DFT results

r2SCAN meta-GGA predicts that Ti<sub>5</sub>GeSi<sub>2</sub> (space group Cmcm) has a shear modulus of 99 GPa and a Young's modulus of 241 GPa.

HSE06 hybrid DFT gives CuInTeS (space group I212121) a computed bandgap energy of 0.92 eV.

r2SCAN+U gives SrCaCu(PO4)2 (space group P-1) a V/N of 12.5 A^3/atom.

HSE06 hybrid DFT predicts that Y<sub>2</sub>BeO<sub>4</sub> (space group Pnma) has a heat of formation of -3.45 eV per atom.

r2SCAN+U gives Mn2TiO4 (space group P4322) a crystallographic density D<sub>x</sub> of 4.51 g cm⁻³ and a signed distance to the hull of all other phases (positive above) of 0 meV atom⁻¹. Experimentally, it has a density of 4.49 g/cm³ (α).

HSE06 hybrid DFT gives Gd3FeO6 (space group Cmc21) (remark: the magnetic order is undecided) a total magnetic moment per atom of 0.90 μ_B/atom.

r2SCAN+rVV10 predicts that the (210) surface plane of Rb<sub>2</sub>WS<sub>4</sub> (space group Pnma) has a surface energy γ of 0.26 J m⁻².

HSE06 hybrid DFT predicts that delafossite AgInO<sub>2</sub> (space group R-3m) has a computed bandgap energy of 1.62 eV. In the lab, it shows a band gap of 1.92 eV (α, delafossite).

HSE06 hybrid DFT gives chalcopyrite CuGaS<sub>2</sub> a computed direct band gap of 2.20 eV. Measurements on it find a band gap of 2.49 eV.

r2SCAN meta-GGA predicts that K-phase YSiO<sub>2</sub>N (space group C2/c) has a heat of formation of -2.88 eV per atom.

the RPA on formation and cohesion (on r2SCAN's orbitals) predicts that Bi2O5 (space group C2/c) has an E<sub>coh</sub> (RPA) of 3.19 eV per atom and a compound formation energy from RPA total energies of -0.71 eV per atom.

r2SCAN meta-GGA gives O-phase Ti<sub>2</sub>NbAl a computed bandgap energy of 0.00 eV.